Calculated properties

Compound  Case  Method  Remark  Smallest-magnitude principal component of A(²⁷Al) [MHz]  Intermediate-magnitude principal value of the ²⁷Al hyperfine tensor [MHz]  Largest-magnitude principal value of the ²⁷Al hyperfine tensor [MHz]
aluminium nitride  (V_Al–B_Al) defect complex, charge -1, spin 1, about C1 symmetry, nucleus: Al with 4 N at 1.87 to 1.93 Å, 4.55 Å from the atom with the most spin  HSE06 hybrid DFT  the isotropic part lacks core polarization  -12.8  -14.0  -14.2
sapphire (aluminium oxide)  Ni_i defect, charge +2, spin 1, about S6 symmetry, nucleus: Al with 6 O at 1.82 to 1.98 Å and 1 Ni at 2.24 Å, 2.24 Å from the atom with the most spin, mean of 2 alike  HSE06 hybrid DFT  the isotropic part lacks core polarization  -3.15  -6.49  -6.49